Simulation summary

Formula  Space group  System  Method  Result
Fe3Ga2  R-3m  -  PBEsol+DMFT  largest paramagnetic-state d-shell local moment at long times 1.601 Bohr magnetons; maximum equal-time d-shell moment 2.231 Bohr magnetons
Sc2Mo2C3  No. 12  (001) surface, 5.2 Å thick  PBEsol+DMFT  largest paramagnetic-state d-shell local moment at long times 0.138 Bohr magnetons; maximum equal-time d-shell moment 1.751 Bohr magnetons; mass enhancement m*/m 1.065
A15 V3Au  -  -  PBEsol+DMFT  largest paramagnetic-state d-shell local moment at long times 0.546 Bohr magnetons; maximum equal-time d-shell moment 1.993 Bohr magnetons
Pd3In  No. 194  -  PBEsol+DMFT  largest paramagnetic-state d-shell local moment at long times 0.019 Bohr magnetons; maximum equal-time d-shell moment 0.669 Bohr magnetons; mass enhancement m*/m 1.038
ε-Ni3N  -  carbon replacing nitrogen (CN), 1 out of 6  PBEsol+DMFT  largest paramagnetic-state d-shell local moment at long times 0.100 Bohr magnetons; maximum equal-time d-shell moment 1.076 Bohr magnetons
YFeC  No. 131  lutetium replacing yttrium (LuY), 1 out of 8  PBEsol+DMFT  largest paramagnetic-state d-shell local moment at long times 1.348 Bohr magnetons; maximum equal-time d-shell moment 2.074 Bohr magnetons
Mn4NiAuN2  No. 187  cobalt replacing nickel (CoNi), 1 out of 4  PBEsol+DMFT  largest paramagnetic-state d-shell local moment at long times 3.401 Bohr magnetons; maximum equal-time d-shell moment 3.624 Bohr magnetons
Ti4Ni2P3  Amm2  (010) surface, 10.7 Å film  PBEsol+DMFT  largest paramagnetic-state d-shell local moment at long times 0.368 Bohr magnetons; maximum equal-time d-shell moment 1.671 Bohr magnetons; mass enhancement m*/m 1.286